Simulation summary

* Ga2Cu4AgLiS8 (space group Amm2, no. 38), -2% biaxial strain in the (010) plane: DFT-LDA N(E) within ~0.4 eV of EF 0.619 states/eV per atom
* RuNi3Al4 (space group P4/mmm): DFT (PBEsol) formation enthalpy -0.67 eV atom⁻¹
* VLaSe4 (space group I41/a, no. 88): PET-OMAD-S (machine-learned potential) mean atomic volume 26.3 Å3/atom
* YLaSbAs (space group R3m, no. 160): PET-OMAD-S (machine-learned potential) K0 62 GPa
* Cs3SO4Cl (space group P-43m, no. 215): HSE06 hybrid DFT computed energy band gap 5.33 eV
* GaAu2Ge2 (space group Cmc21, no. 36): SevenNet-l3i5 (machine-learned potential) K0 64 GPa
* WHf2C2N (space group Imm2, no. 44): HSE06 hybrid DFT computed energy band gap 0.00 eV
* Al2CdC (space group P63/mmc, no. 194): DFT (PBEsol) (remark: without LO-TO splitting) highest-frequency Γ mode without LO–TO splitting 597 cm⁻¹